orthorhombic CuGaHfSe3 [Cmcm, orthorhombic] | r²SCAN | electron density-of-states effective mass: 1.6 m_0 | effective density of states in the conduction band at 300 K: 5.3e+19 cm^-3 | energy offset of the second conduction band from the first: 0.00 eV | hole effective mass mp*: 0.65 m_0 | hole density-of-states effective mass: 1.2 m_0 | Nv at 300 K: 3.4e+19 cm^-3
rhombohedral Na3Y3HfSe8 [R-3m, rhombohedral] | r2SCAN+rVV10 | electron density-of-states effective mass: 0.70 m_0 | effective density of states in the conduction band at 300 K: 1.5e+19 cm^-3 | energy offset of the second conduction band from the first: 0.12 eV | hole effective mass mp*: 0.70 m_0 | hole density-of-states effective mass: 1.6 m_0 | Nv at 300 K: 5.1e+19 cm^-3
lead chlorapatite (Pb5(PO4)3Cl) | r²SCAN | electron density-of-states effective mass: 1.1 m_0 | effective density of states in the conduction band at 300 K: 2.8e+19 cm^-3 | energy offset of the second conduction band from the first: 0.00 eV | hole effective mass mp*: 1.5 m_0 | hole density-of-states effective mass: 2.2 m_0 | Nv at 300 K: 8.3e+19 cm^-3
monoclinic Mg5CoO6 [C2/m, monoclinic] | r2SCAN+U | electron density-of-states effective mass: 19 m_0 | effective density of states in the conduction band at 300 K: 2.1e+21 cm^-3 | energy offset of the next same-spin conduction band: 1.22 eV | hole effective mass mp*: 6.1 m_0 | hole density-of-states effective mass: 10 m_0 | Nv at 300 K: 8e+20 cm^-3
C26H26Cd2N4O10 [P-1] | r2SCAN+rVV10 | electron density-of-states effective mass: 14 m_0 | effective density of states in the conduction band at 300 K: 1.4e+21 cm^-3 | energy offset of the second conduction band from the first: 0.14 eV | hole effective mass mp*: 42 m_0 | in-plane mh*: 34 m_0 | hole density-of-states effective mass: 18 m_0
monoclinic Tl3Ho2ScS6 [C2/m, monoclinic] | r2SCAN+rVV10 | electron density-of-states effective mass: 1.6 m_0 | effective density of states in the conduction band at 300 K: 5.2e+19 cm^-3 | energy offset of the second conduction band from the first: 0.15 eV | hole effective mass mp*: 0.36 m_0 | hole density-of-states effective mass: 0.42 m_0 | Nv at 300 K: 6.8e+18 cm^-3
Sr2ScInS5 [Cmc21] | r²SCAN | electron density-of-states effective mass: 0.79 m_0 | effective density of states in the conduction band at 300 K: 1.8e+19 cm^-3 | energy offset of the second conduction band from the first: 0.24 eV | hole effective mass mp*: 1.2 m_0 | hole density-of-states effective mass: 1.2 m_0 | Nv at 300 K: 3.5e+19 cm^-3
orthorhombic Tl2B2S5 [Cmcm, orthorhombic] | r2SCAN+rVV10 | electron density-of-states effective mass: 1.6 m_0 | effective density of states in the conduction band at 300 K: 4.9e+19 cm^-3 | energy offset of the second conduction band from the first: 0.29 eV | hole effective mass mp*: 1.2 m_0 | hole density-of-states effective mass: 2.1 m_0 | Nv at 300 K: 7.8e+19 cm^-3
trigonal CsPbMgCl6 [P312, trigonal] | r2SCAN+rVV10 | electron density-of-states effective mass: 2.6 m_0 | effective density of states in the conduction band at 300 K: 1e+20 cm^-3 | energy offset of the next same-spin conduction band: 4.71 eV | hole effective mass mp*: 30 m_0 | hole density-of-states effective mass: 19 m_0 | Nv at 300 K: 2.1e+21 cm^-3
trigonal BiInTeO6 [P-31c, trigonal] | r²SCAN | electron density-of-states effective mass: 0.51 m_0 | effective density of states in the conduction band at 300 K: 9.2e+18 cm^-3 | energy offset of the second conduction band from the first: 0.98 eV | hole effective mass mp*: 0.74 m_0 | hole density-of-states effective mass: 1.1 m_0 | Nv at 300 K: 3e+19 cm^-3
monoclinic KPb2UCl8 [P2/m, monoclinic] | r2SCAN+U | electron density-of-states effective mass: 1.1 m_0 | effective density of states in the conduction band at 300 K: 3e+19 cm^-3 | energy offset of the next same-spin conduction band: 0.43 eV | E_CBM(opposite spin) − E_CBM: 0.02 eV | hole density-of-states effective mass: 20 m_0 | Nv at 300 K: 2.2e+21 cm^-3
monoclinic C10H10N2O3 [P21, monoclinic] | r2SCAN+rVV10 | electron density-of-states effective mass: 7.7 m_0 | effective density of states in the conduction band at 300 K: 5.3e+20 cm^-3 | energy offset of the second conduction band from the first: 0.00 eV | hole effective mass mp*: 3.2 m_0 | hole density-of-states effective mass: 6.9 m_0 | Nv at 300 K: 4.6e+20 cm^-3
monoclinic RbCdVCl6 [C2, monoclinic] | r2SCAN+U+rVV10 | electron density-of-states effective mass: 12 m_0 | effective density of states in the conduction band at 300 K: 1e+21 cm^-3 | energy offset of the next same-spin conduction band: 1.18 eV | hole effective mass mp*: 16 m_0 | hole density-of-states effective mass: 8.7 m_0 | Nv at 300 K: 6.5e+20 cm^-3
triclinic AgMgHg2F8 [P-1, triclinic] | r²SCAN | electron density-of-states effective mass: 24 m_0 | effective density of states in the conduction band at 300 K: 2.9e+21 cm^-3 | energy offset of the next same-spin conduction band: 0.88 eV | hole effective mass mp*: 18 m_0 | hole density-of-states effective mass: 14 m_0 | Nv at 300 K: 1.4e+21 cm^-3
monoclinic P4S6 [P21/m, monoclinic] | r2SCAN+rVV10 | electron density-of-states effective mass: 1.7 m_0 | effective density of states in the conduction band at 300 K: 5.4e+19 cm^-3 | energy offset of the second conduction band from the first: 0.23 eV | hole effective mass mp*: 1.7 m_0 | hole density-of-states effective mass: 2.9 m_0 | Nv at 300 K: 1.2e+20 cm^-3
monoclinic K2V8O21 [C2/m, monoclinic] | r²SCAN | electron density-of-states effective mass: 2.9 m_0 | effective density of states in the conduction band at 300 K: 1.2e+20 cm^-3 | energy offset of the second conduction band from the first: 0.35 eV | hole effective mass mp*: 6.9 m_0 | hole density-of-states effective mass: 7.8 m_0 | Nv at 300 K: 5.5e+20 cm^-3
rhombohedral K2Mg(SeO3)2 [R-3m, rhombohedral] | r²SCAN | electron density-of-states effective mass: 8.8 m_0 | effective density of states in the conduction band at 300 K: 6.5e+20 cm^-3 | energy offset of the second conduction band from the first: 0.26 eV | hole effective mass mp*: 6.4 m_0 | hole density-of-states effective mass: 16 m_0 | Nv at 300 K: 1.5e+21 cm^-3
monoclinic RaCrTeO6 [C2, monoclinic] | r²SCAN | electron density-of-states effective mass: 15 m_0 | effective density of states in the conduction band at 300 K: 1.5e+21 cm^-3 | energy offset of the next same-spin conduction band: 1.31 eV | hole effective mass mp*: 6.6 m_0 | hole density-of-states effective mass: 7.1 m_0 | Nv at 300 K: 4.8e+20 cm^-3
monoclinic Cs2CeNp2S6 [C2/m, monoclinic] | r2SCAN+rVV10 | electron density-of-states effective mass: 13 m_0 | effective density of states in the conduction band at 300 K: 1.1e+21 cm^-3 | energy offset of the next same-spin conduction band: 0.01 eV | hole density-of-states effective mass: 20 m_0 | Nv at 300 K: 2.3e+21 cm^-3 | VB1–VB2 splitting in the spin channel of the VBM: 0.46 eV
rhombohedral NaSr2InCl6 [R3, rhombohedral] | r2SCAN+rVV10 | electron density-of-states effective mass: 1.1 m_0 | effective density of states in the conduction band at 300 K: 3e+19 cm^-3 | energy offset of the second conduction band from the first: 1.15 eV | hole effective mass mp*: 5.8 m_0 | hole density-of-states effective mass: 9.2 m_0 | Nv at 300 K: 7e+20 cm^-3
monoclinic CaIrF6 [C2/m, monoclinic] | r²SCAN | electron density-of-states effective mass: 34 m_0 | effective density of states in the conduction band at 300 K: 4.9e+21 cm^-3 | energy offset of the next same-spin conduction band: 2.56 eV | hole effective mass mp*: 19 m_0 | hole density-of-states effective mass: 14 m_0 | Nv at 300 K: 1.3e+21 cm^-3
tetradymite-type Sb2Te2Se [R-3m] | r2SCAN+rVV10 | electron density-of-states effective mass: 0.10 m_0 | effective density of states in the conduction band at 300 K: 8.4e+17 cm^-3 | energy offset of the second conduction band from the first: 0.36 eV | hole effective mass mp*: 0.13 m_0 | hole density-of-states effective mass: 0.11 m_0 | Nv at 300 K: 9.7e+17 cm^-3
monoclinic TlCr3V2S8 [Cm, monoclinic] | r²SCAN | electron density-of-states effective mass: 9.6 m_0 | effective density of states in the conduction band at 300 K: 7.4e+20 cm^-3 | energy offset of the next same-spin conduction band: 0.05 eV | hole effective mass mp*: 2.1 m_0 | hole density-of-states effective mass: 1.6 m_0 | Nv at 300 K: 5.1e+19 cm^-3
monoclinic C4H8Cl4N3O2P3 [Cc, monoclinic] | r2SCAN+rVV10 | electron density-of-states effective mass: 11 m_0 | effective density of states in the conduction band at 300 K: 9.2e+20 cm^-3 | energy offset of the second conduction band from the first: 0.00 eV | hole effective mass mp*: 6.8 m_0 | hole density-of-states effective mass: 9.5 m_0 | Nv at 300 K: 7.3e+20 cm^-3
triclinic Li2NbS3 [P-1, triclinic] | r²SCAN | electron density-of-states effective mass: 1.6 m_0 | effective density of states in the conduction band at 300 K: 5.3e+19 cm^-3 | energy offset of the second conduction band from the first: 0.31 eV | hole effective mass mp*: 2.2 m_0 | hole density-of-states effective mass: 4.5 m_0 | Nv at 300 K: 2.4e+20 cm^-3
cubic NaTl2IrCl6 [Fm-3m, cubic] | r2SCAN+rVV10 | electron density-of-states effective mass: 1.4 m_0 | effective density of states in the conduction band at 300 K: 4.2e+19 cm^-3 | energy offset of the second conduction band from the first: 0.84 eV | hole effective mass mp*: 3.4 m_0 | hole density-of-states effective mass: 15 m_0 | Nv at 300 K: 1.4e+21 cm^-3
orthorhombic La6N3S4Br [Pnma, orthorhombic] | r²SCAN | electron density-of-states effective mass: 1.9 m_0 | effective density of states in the conduction band at 300 K: 6.4e+19 cm^-3 | energy offset of the second conduction band from the first: 0.00 eV | hole effective mass mp*: 2.5 m_0 | hole density-of-states effective mass: 4.5 m_0 | Nv at 300 K: 2.4e+20 cm^-3
rhombohedral BaCo2V2O8 [R-3, rhombohedral] | r2SCAN+U | electron density-of-states effective mass: 7.4 m_0 | effective density of states in the conduction band at 300 K: 5.1e+20 cm^-3 | energy offset of the next same-spin conduction band: 0.17 eV | hole effective mass mp*: 5.3 m_0 | hole density-of-states effective mass: 11 m_0 | Nv at 300 K: 9e+20 cm^-3
monoclinic Tl3Pb2NpS6 [C2/m, monoclinic] | r2SCAN+rVV10 | electron density-of-states effective mass: 4.7 m_0 | effective density of states in the conduction band at 300 K: 2.5e+20 cm^-3 | energy offset of the next same-spin conduction band: 0.05 eV | hole effective mass mp*: 3.8 m_0 | hole density-of-states effective mass: 5.8 m_0 | Nv at 300 K: 3.5e+20 cm^-3
orthorhombic MgMnSe2 [Pna21, orthorhombic] | r2SCAN+rVV10 | electron density-of-states effective mass: 0.44 m_0 | effective density of states in the conduction band at 300 K: 7.3e+18 cm^-3 | energy offset of the next same-spin conduction band: 0.10 eV | hole effective mass mp*: 1.7 m_0 | hole density-of-states effective mass: 2.8 m_0 | Nv at 300 K: 1.2e+20 cm^-3
triclinic Al17O21N3 [P1, triclinic] | r²SCAN | electron density-of-states effective mass: 0.39 m_0 | effective density of states in the conduction band at 300 K: 6.2e+18 cm^-3 | energy offset of the second conduction band from the first: 1.60 eV | hole effective mass mp*: 9.5 m_0 | hole density-of-states effective mass: 11 m_0 | Nv at 300 K: 9.4e+20 cm^-3
BN [F-43m] | r²SCAN | electron density-of-states effective mass: 0.88 m_0 | effective density of states in the conduction band at 300 K: 2.1e+19 cm^-3 | energy offset of the second conduction band from the first: 4.83 eV | hole effective mass mp*: 0.62 m_0 | hole density-of-states effective mass: 2.2 m_0 | Nv at 300 K: 8e+19 cm^-3